Q: What does r2SCAN give for NaAgAlBS4 (C2) (remark: doubtful: the cell and its end members may not have kept one structure)?
A: The excess enthalpy over a mechanical mixture of I-4 Ag2AlBS4 and I-4 Na2AlBS4 is 29.13 meV/atom.